Computed values

* amorphous Al2O3 surface with an OH density of 7.2 nm⁻², reaction [C2H5O]* + Mo(cht)(CO)3 → [C2H5O]Mo(cht)(CO)2* + CO (Mo(cht)(CO)3 = tricarbonyl(cycloheptatriene)molybdenum) at a full inhibitor layer of ethanol (bound by EtOH + OH* → C2H5O* + H2O; 5.4 per nm²), less one molecule per cell,, supercell area 1.11 nm², p_gas = 10 Pa: transition-state theory on rev-vdW-DF2//r2SCAN+rVV10 (remark: not checked against measurements; a spectator ligand has slipped on or left its metal; from a constrained structure, not a true saddle; one patch of a glass that a learned potential made; the slab has a lower form; with estimated vibrations) log10 of the net rate per site in s⁻¹, ignoring competing reactions (150 °C) -11.3, log10 of the net rate per site in s⁻¹, ignoring competing reactions (250 °C) -9.6, log10 of the net rate per site in s⁻¹, ignoring competing reactions (350 °C) -8.4
* amorphous InGaZnO4 with 6.9 OH per nm², reaction O-H* + Ru(tmm)(CO)3 → O-Ru(CO)3(tmm·H)* (Ru(tmm)(CO)3 = tricarbonyl(trimethylenemethane)ruthenium) at a full inhibitor layer of butanethiol (bound by BuSH + OH* → C4H9S* + H2O; 5.2 per nm²), less one molecule per cell,, 1.16 nm² cell, gas at 10 Pa: transition-state theory on HSE06-D3(BJ)//r2SCAN+rVV10 (remark: not checked against measurements; a higher saddle may lie on the way; from a constrained structure, not a true saddle; one patch of a glass that a learned potential made; the product can fall back, so it assumes a further step that takes 1 s; the slab has a lower form; with estimated vibrations) log10 of the net rate per site in s⁻¹, ignoring competing reactions (150 °C) -41.0, log10 of the net rate per site in s⁻¹, ignoring competing reactions (250 °C) -35.8, log10 of the net rate per site in s⁻¹, ignoring competing reactions (350 °C) -32.2
* amorphous HfO2 surface with an OH density of 6.7 nm⁻², reaction Ru(tmm)(CO)3 → Ru(tmm)(CO)2* + CO (Ru(tmm)(CO)3 = tricarbonyl(trimethylenemethane)ruthenium) at a full inhibitor layer of acetic acid (bound by AcOH + OH* → C2H3O2* + H2O; 6.7 per nm²), less one molecule per cell,, supercell area 1.19 nm², p_gas = 10 Pa: transition-state theory on ωB97M-V//r2SCAN+rVV10 (remark: not checked against measurements; a surface atom is drawn up, over an unknown barrier; from a constrained structure, not a true saddle; one patch of a glass that a learned potential made; the final products' energy is unknown; with estimated vibrations) log10 of the net rate per site in s⁻¹, ignoring competing reactions (150 °C) -54.2, log10 of the net rate per site in s⁻¹, ignoring competing reactions (250 °C) -43.9, log10 of the net rate per site in s⁻¹, ignoring competing reactions (350 °C) -36.9
* amorphous SiO2 surface with an OH density of 4.1 nm⁻², reaction [C2H3O2]* + HfCl4 → Cl* + [C2H3O2]HfCl3 at a full inhibitor layer of acetic acid (bound by AcOH + OH* → C2H3O2* + H2O; 3.4 per nm²), supercell area 1.45 nm², p_gas = 10 Pa: transition-state theory on r2SCAN+rVV10 (remark: not checked against measurements; an unconfirmed saddle; one patch of a glass that a learned potential made; the separated products may be too high; the slab has a lower form; with estimated vibrations) log10 of the net rate per site in s⁻¹, ignoring competing reactions (150 °C) -1.7, log10 of the net rate per site in s⁻¹, ignoring competing reactions (250 °C) 0.4, log10 of the net rate per site in s⁻¹, ignoring competing reactions (350 °C) 0.3
* amorphous Ta2O5 with 4.7 OH per nm², reaction O-[C5H13O2Si]* + Hf(NMe2)4 → O-Hf(NMe2)3* + [C5H13O2Si]NMe2 (Hf(NMe2)4 = tetrakis(dimethylamido)hafnium) at a full inhibitor layer of trimethoxy(propyl)silane (bound by Si(nPr)(OMe)3 + H* → SiC5H13O2* + CH4O; 1.6 per nm²), 1.27 nm² cell, gas at 10 Pa: transition-state theory on rev-vdW-DF2//r2SCAN+rVV10 (remark: not checked against measurements; an unconfirmed saddle; one patch of a glass that a learned potential made; other bonds change too; the separated products may be too high; the slab has a lower form; with estimated vibrations) log10 of the net rate per site in s⁻¹, ignoring competing reactions (150 °C) -23.5, log10 of the net rate per site in s⁻¹, ignoring competing reactions (250 °C) -20.3, log10 of the net rate per site in s⁻¹, ignoring competing reactions (350 °C) -18.1
* amorphous Si3N4 with 4.3 NH2 and 4.3 NH per nm², reaction N-H* + Ru(EtCp)2 → N-Ru(EtCp)* + EtCpH (Ru(EtCp)2 = bis(ethylcyclopentadienyl)ruthenium) at a full inhibitor layer of butyltrihydroxysilane (bound by Si(nBu)(OH)3 + NH2* → SiC4H11O3* + NH3; 3.4 per nm²), 1.16 nm² cell, gas at 10 Pa: transition-state theory on HSE06-D3(BJ)//r2SCAN+rVV10 (remark: not checked against measurements; from a constrained structure, not a true saddle; its edge-sharing tetrahedra may be unusually reactive; one patch of a glass that a learned potential made; the final products' energy is unknown; the slab has a lower form; with estimated vibrations) log10 of the net rate per site in s⁻¹, ignoring competing reactions (150 °C) -69.5, log10 of the net rate per site in s⁻¹, ignoring competing reactions (250 °C) -56.5, log10 of the net rate per site in s⁻¹, ignoring competing reactions (350 °C) -47.7
* bare Pt(111) slab, reaction MoO2Cl2 → MoO2Cl* + Cl* at a full inhibitor layer of trimethoxy(propyl)silane (bound by Si(nPr)(OMe)3 → SiC6H15O3* + ½ H2; 1.8 per nm²), supercell area 1.67 nm², p_gas = 10 Pa: transition-state theory on rev-vdW-DF2//r2SCAN+rVV10 (remark: not checked against measurements; from a constrained structure, not a true saddle; the product can fall back, so it assumes a further step that takes 1 s; the top may be a constrained point on the way into the layer; with estimated vibrations) log10 of the net rate per site in s⁻¹, ignoring competing reactions (250 °C) -5.1, log10 of the net rate per site in s⁻¹, ignoring competing reactions (400 °C) -6.8, log10 of the net rate per site in s⁻¹, ignoring competing reactions (550 °C) -7.9
* bare Ru(0001) slab, reaction C5H14NSi* + NH3 → SiMe3(NMe2) + NH2* at a full inhibitor layer of (dimethylamino)trimethylsilane (bound by SiMe3(NMe2) → SiC5H14N* + ½ H2; 1.9 per nm²), supercell area 1.57 nm², p_gas = 10 Pa: transition-state theory on rev-vdW-DF2//r2SCAN+rVV10 (remark: r2SCAN+rVV10 missed its lab check on layers' densities and losses; the loss may only thin the layer) log10 of the net rate per site in s⁻¹, ignoring competing reactions (150 °C) -7.5, log10 of the net rate per site in s⁻¹, ignoring competing reactions (250 °C) -5.8, log10 of the net rate per site in s⁻¹, ignoring competing reactions (350 °C) -4.6, log10 of the net rate per site in s⁻¹, ignoring competing reactions (450 °C) -3.7
* bare (100) face of TiN, reaction [C2H6N]* + MoCp2H2 → H* + [C2H6N]MoH(C5H5)2 (MoCp2H2 = bis(cyclopentadienyl)dihydridomolybdenum) at a full inhibitor layer of bis(dimethylamino)dimethylsilane (bound by SiMe2(NMe2)2 → SiC4H12N* + C2H6N*; 1.1 per nm²), supercell area 1.78 nm², p_gas = 10 Pa: transition-state theory on rev-vdW-DF2//r2SCAN+rVV10 (remark: not checked against measurements; from a constrained structure, not a true saddle; its electronic state is in doubt; the true top may be higher; with estimated vibrations) log10 of the net rate per site in s⁻¹, ignoring competing reactions (150 °C) -28.6, log10 of the net rate per site in s⁻¹, ignoring competing reactions (250 °C) -23.3, log10 of the net rate per site in s⁻¹, ignoring competing reactions (350 °C) -19.6
* bare Mo(110) slab, reaction MoO2(acac)2 → MoO(acac)2* + O* (MoO2(acac)2 = bis(acetylacetonato)dioxomolybdenum) at a full inhibitor layer of bis(dimethylamino)dimethylsilane (bound by SiMe2(NMe2)2 → SiC6H17N2* + ½ H2; 2.0 per nm²), supercell area 1.54 nm², p_gas = 10 Pa: transition-state theory on rev-vdW-DF2//r2SCAN+rVV10 (remark: not checked against measurements; from a constrained structure, not a true saddle; the adsorbed precursor is ionized, so this holds only at about one per cell; the inhibitors move aside, over an unknown barrier; the product can fall back, so it assumes a further step that takes 1 s; the rate leaves out the wait in a deeper state, so may be far too fast; the top may be a constrained point on the way into the layer; with estimated vibrations) log10 of the net rate per site in s⁻¹, ignoring competing reactions (150 °C) -9.6, log10 of the net rate per site in s⁻¹, ignoring competing reactions (250 °C) -11.3, log10 of the net rate per site in s⁻¹, ignoring competing reactions (350 °C) -12.5
* bare Co(0001) slab, reaction Mo(MeCp)(CO)2(NO) → Mo(MeCp)(CO)(NO)* + CO* (Mo(MeCp)(CO)2(NO) = dicarbonyl(methylcyclopentadienyl)(nitrosyl)molybdenum), supercell area 0.84 nm², p_gas = 10 Pa: transition-state theory on r2SCAN+rVV10 (remark: this method missed its lab check on sticking probabilities; a higher saddle may lie on the way; the product can fall back, so it assumes a further step that takes 1 s) log10 of the net rate per site in s⁻¹, ignoring competing reactions (150 °C) 3.9, log10 of the net rate per site in s⁻¹, ignoring competing reactions (250 °C) 3.5, log10 of the net rate per site in s⁻¹, ignoring competing reactions (350 °C) 3.1, log10 of the net rate per site in s⁻¹, ignoring competing reactions (450 °C) 2.8
* Si(100)-(2×1), with one H on each dimer atom, reaction Si-H* + HfCp(OMe)3 → Si-OMe* + HfH(C5H5)(OMe)2 (HfCp(OMe)3 = (cyclopentadienyl)trimethoxohafnium), 1.18 nm² cell, gas at 10 Pa: transition-state theory on HSE06-D3(BJ)//r2SCAN+rVV10 (remark: r2SCAN+rVV10 missed its lab check on sticking probabilities; the saddle covers only part of the step) log10 of the net rate per site in s⁻¹, ignoring competing reactions (150 °C) -5.1, log10 of the net rate per site in s⁻¹, ignoring competing reactions (250 °C) -4.9, log10 of the net rate per site in s⁻¹, ignoring competing reactions (350 °C) -4.8, log10 of the net rate per site in s⁻¹, ignoring competing reactions (450 °C) -4.6
* hydroxylated m-ZrO2(-111) with 4.5 bridging OH/nm², reaction [C6H5N]H* + MoO2Cl2 → [C6H5N]MoO2Cl* + HCl at a full inhibitor layer of aniline (bound by aniline + OH* → C6H6N* + H2O; 2.3 per nm²), less one molecule per cell,, supercell area 1.33 nm², p_gas = 10 Pa: transition-state theory on r2SCAN+rVV10 (remark: not checked against measurements; an upper limit; with estimated vibrations) log10 of the net rate per site in s⁻¹, ignoring competing reactions (250 °C) 4.2, log10 of the net rate per site in s⁻¹, ignoring competing reactions (400 °C) 4.2, log10 of the net rate per site in s⁻¹, ignoring competing reactions (550 °C) 4.1
* bare W(110) slab, reaction Zr(NMe2)4 → C8H23N4Zr* + H* (by C-H scission; Zr(NMe2)4 = tetrakis(dimethylamido)zirconium) at a full inhibitor layer of bis(dimethylamino)dimethylsilane (bound by SiMe2(NMe2)2 → SiC4H12N* + C2H6N*; 1.3 per nm²), supercell area 1.48 nm², p_gas = 10 Pa: transition-state theory on optB88-vdW//r2SCAN+rVV10 (remark: not checked against measurements; assumes that the H is carried off; other bonds change too; with estimated vibrations) log10 of the net rate per site in s⁻¹, ignoring competing reactions (150 °C) -14.7, log10 of the net rate per site in s⁻¹, ignoring competing reactions (250 °C) -13.2, log10 of the net rate per site in s⁻¹, ignoring competing reactions (350 °C) -12.2
* amorphous TiO2 with 4.1 OH per nm², reaction [C4H10O3P]H* + HfCl4 → [C4H10O3P]HfCl3* + HCl at a full inhibitor layer of butylphosphonic acid (bound by BuPO3H2 + OH* → PC4H10O3* + H2O; 3.4 per nm²), less one molecule per cell,, 1.46 nm² cell, gas at 10 Pa: transition-state theory on r2SCAN+rVV10 (remark: not checked against measurements; an unconfirmed saddle; one patch of a glass that a learned potential made; the reference layer relaxed to a lower form; the separated products may be too high; with estimated vibrations) log10 of the net rate per site in s⁻¹, ignoring competing reactions (150 °C) 4.0, log10 of the net rate per site in s⁻¹, ignoring competing reactions (250 °C) 4.1, log10 of the net rate per site in s⁻¹, ignoring competing reactions (350 °C) 4.0
* bare Cu(111), reaction [C5H7O2]* + Hf(OiPr)4 → OiPr* + [C5H7O2]Hf(OiPr)3* (Hf(OiPr)4 = tetraisopropoxohafnium) at a full inhibitor layer of acetylacetone (enol) (bound by Hacac → C5H7O2* + ½ H2; 2.7 per nm²), 1.48 nm² cell, gas at 10 Pa: transition-state theory on optB88-vdW//r2SCAN+rVV10 (remark: not checked against measurements; a product has no bond to the surface, and might desorb; an unconfirmed saddle; the product can fall back, so it assumes a further step that takes 1 s; with estimated vibrations) log10 of the net rate per site in s⁻¹, ignoring competing reactions (150 °C) 0.9, log10 of the net rate per site in s⁻¹, ignoring competing reactions (250 °C) -2.2, log10 of the net rate per site in s⁻¹, ignoring competing reactions (350 °C) -4.3
* bare C54-TiSi2(001) slab, reaction MoOCl4 → MoOCl2* + Cl* + Cl* (in which further bonds part too), supercell area 1.57 nm², p_gas = 10 Pa: transition-state theory on rev-vdW-DF2//r2SCAN+rVV10 (remark: this method missed its lab check on sticking probabilities; a lower, reacted state exists; an upper limit; no saddle was found; other bonds change too; the slab has a lower form) log10 of the net rate per site in s⁻¹, ignoring competing reactions (150 °C) 4.2, log10 of the net rate per site in s⁻¹, ignoring competing reactions (250 °C) 4.2, log10 of the net rate per site in s⁻¹, ignoring competing reactions (350 °C) 4.1, log10 of the net rate per site in s⁻¹, ignoring competing reactions (450 °C) 4.1